First-principles data

1. V_Ga near the Al2O3/In0.5Ga0.5As(001) interface with As termination, d = 5.4 Å from interface 2 into In0.5Ga0.5As, bottom As-terminated (001) face of In0.5Ga0.5As facing Al2O3, 4-fold As coordination: hybrid DFT (HSE06) (remark: one site in one model; one charge is only metastable; the defect moves or rebonds away from this site; includes a wider rearrangement of the stack; not converged with the cell's size; this method missed its lab check) energy of the +1/0 transition level relative to the valence-band edge of In0.5Ga0.5As 0.69 eV, trap depth below the In0.5Ga0.5As conduction band edge, +1/0 transition -0.17 eV, thermodynamic charge-state transition energy (+1/0) measured from the valence band top of amorphous Al2O3 4.28 eV, CTL (+1/0) depth below the a-Al2O3 CBM 1.16 eV